Formula & Space group & Case & Theory & Remark & Result \\
\hline
(101) surface of α-cristobalite SiO$_{2}$ with a single-silanol density of 4.9 nm⁻² & - & Fe atom (in CHFeO2; bonded to 2 O, and to 2 O of the surface) of the adsorbed product of the step O-Fe(C5H5)* + HCOOH → O-Fe(O2CH)* + CpH (earlier: FeCp2 binds at O-H and loses Cp as CpH), coverage 0.61 per nm² & r2SCAN+rVV10 & the product may have lower forms & d$_{min}$(Fe–O) 2.02 angstrom; longest Fe–O bond length 2.19 angstrom; shortest Fe(adsorbate)–O(surface) bond length 1.82 angstrom; longest Fe–O(surf) bond length 2.13 angstrom; perpendicular height above the outermost heavy atom of the adsorbate-free substrate 0.8 angstrom \\
a single Mn adatom on Cu(110) under 3% of biaxial compression & - & - & RPBE & the same calculation in r2SCAN+rVV10 missed its lab check on metal adatoms & adatom adsorption energy, E$_{ads}$ = E(slab+atom) − E(slab) − E(atom) -2.454 eV \\
amorphous indium gallium zinc oxide with an atomic ratio of In:Ga:Zn = 1:1:2 & - & Zn atom (neighbours O at 1.89, 1.95 and 1.95 Å; H at 1.61 Å; nearest metal In at 2.88 Å; 1.61 Å from the defect) at an O vacancy holding one H (charge -1; as H on metal; the missing O was bonded to 1 In, 1 Ga and 2 Zn; nearest metals In at 1.6 Å, Ga at 1.6 Å, Zn at 2.5 Å, Ga at 2.9 Å and Zn at 2.9 Å) & HSE06 ΔSCF on r2SCAN geometries & not checked against measurements; a learned potential made the glass; metals trap two of the electrons, and in HSE06 such forms are almost never as stable as charge +1; without the cell's charged background, about 0.2 eV higher per unit of positive charge & Zn 2p core-level binding energy shift relative to the Zn average in the defect-free film -0.56 eV \\
isolated Ge adatom on Cl-terminated Si(100)-(2×1) (one Cl per dimer atom) & - & - & HSE06//r2SCAN+rVV10 & the same calculation in r2SCAN+rVV10 missed its lab check on barriers; the adatom is metastable, as it's lower once it enters or rearranges the surface; it may sink or react before it hops; may depend on the cell and k-mesh & adatom migration barrier for hopping in the most favorable direction 1.021 eV \\
a shorted capacitor of polar (Pca21) ZrO2 (111) between Ru(0001) electrodes & - & 6 cation planes thick, hcp Ru strained to fit the film, abrupt single-domain model, polarization counted from cubic fluorite, with 1/2 H added for each outermost cation at its top interface, polarized away from the top interface & r2SCAN+rVV10 & not checked against measurements & out-of-plane polarization change ΔP$_{z}$ from cubic fluorite to the film-center structure at zero field 34.4 μC cm⁻²; electric flux density at the center of the film 34.8 μC cm⁻²; strain normal to the interface at the film's mid-thickness, taking bulk with the same in-plane lattice as zero 0.0 %; mean bulk cation–anion polar displacement along the out-of-plane direction 0.17 angstrom \\
cubic yttrium oxide & Ia-3 & hafnium–vacancy defect pair (Hf$_{Y}$–V$_{O}$), in its lowest form at each charge & hybrid DFT (HSE06) & not checked against measurements & change in charged-state formation energy at E$_{F}$ = VBM, q = +1, hydrostatic ΔV/V = -1.5% -91 meV; change in charged-state formation energy at E$_{F}$ = VBM, q = +1, hydrostatic ΔV/V = +1.5% 82 meV; formation energy shift for q = +1 at E$_{F}$ = E$_{V}$ under -2% in-plane biaxial strain on (001), energetically preferred orientation -114 meV; formation energy shift for q = +1 at E$_{F}$ = E$_{V}$ under +2% in-plane biaxial strain on (001), energetically preferred orientation 146 meV; E$_{form}$(ε = -1%) − E$_{form}$(ε = 0), uniaxial σ ∥ [110], q = +1, E$_{F}$ = E$_{V}$, lowest-energy orientation -39 meV; E$_{form}$(ε = +1%) − E$_{form}$(ε = 0), uniaxial σ ∥ [110], q = +1, E$_{F}$ = E$_{V}$, lowest-energy orientation 4 meV \\
4H-silicon carbide & - & tantalum on the silicon site (Ta$_{Si}$), 4H polytype, charge 0, spin 1/2, on the quasi-cubic site of Si, about C1 symmetry, nucleus: Ta with 5 C at 2.02 to 2.92 Å, part of the defect and with the most spin & PBEsol on HSE06 geometries & transition-metal guests' couplings missed their lab check; not fully relaxed; much of the isotropic part may be the PAW potential's error; the PAW potential made test molecules' isotropic parts too large; the orbital term is left out, and may be large; the isotropic part lacks core polarization & ¹⁸¹Ta isotropic hyperfine constant a -121 MHz \\
MoTe$_{2}$ (2H polytype, P63/mmc) containing 4.1×10²⁰ As atoms per cm³ on 1.56% of its Te lattice sites & - & bulk layered crystal, periodic array of neutral dopants, at the undoped r2SCAN+rVV10 lattice, no spin-orbit coupling & r2SCAN on r2SCAN+rVV10 geometries & the same calculation in HSE06 missed its lab check & hole optical mass from rigid-band filling of the pure host to the same carrier concentration 1.33 m_0; ħω_p (unscreened, undoped host in the RBA, equal hole density) 0.649 eV \\
NH$_{2}$/NH-terminated β-Si$_{3}$N$_{4}$(0001) (6.0 NH$_{2}$ nm⁻², 6.0 NH nm⁻²) & - & band of the wag of NH2 bonded to N (one mode per cell) at the reacting site after the step N-MoF5* + N2H4 → N-MoF4(NHNH2)* + HF (earlier: MoF6 binds at N-H and loses F as HF; one surface proton had also moved), 1.5 nm² cell & DFT-PBEsol & not checked against measurements; the product may have lower forms; rough, from few k-points & in-plane IR intensity per cell (x + y) 47 km/mol \\
Ag atom dissolved interstitially in amorphous InGaZnO$_{4}$ & - & charge +2, Fermi level at mid-gap, mean over cells' lowest sites & PBEsol on r2SCAN geometries & not checked against measurements; a learned potential made the glass & E$_{sol}$ (ref. bulk Ag) 0.40 eV; dissolution energy with respect to a free Ag atom -2.69 eV \\
lone Au adatom on biaxially stretched graphene (1.5% tensile strain) & - & - & r2SCAN+rVV10 & this method missed its lab check on metal adatoms & adatom adsorption energy, E$_{ads}$ = E(slab+atom) − E(slab) − E(atom) -0.528 eV \\
the reactant complex of the gas-phase ligand exchange Ti(CH3CH(CH3)O)4 + Al(CH3)3 → Ti(CH3CH(CH3)O)3(CH3) + Al(CH3CH(CH3)O)(CH3)2 & - & singlet & ωB97X-D3(BJ) & - & aluminum–oxygen distance for the bond that the reaction forms 1.91 angstrom; Mayer bond index of the Al-O bond that the reaction creates 0.44 \\